Computed values

- a-GaZnO (Ga:Zn = 2:1), Ga atom (bonded to 5 O; 3.26 Å from the defect) at interstitial H (charge -1; as H on metal; nearest metals Ga at 1.5 Å, Zn at 2.4 Å, Ga at 2.5 Å, Ga at 2.9 Å and Ga at 3.3 Å): r2SCAN (remark: such values missed their lab check; a learned potential made the glass; usually not the lowest form at this charge) ⁷¹Ga NMR quadrupolar coupling parameter C_Q 18.7 MHz, η (EFG) 0.36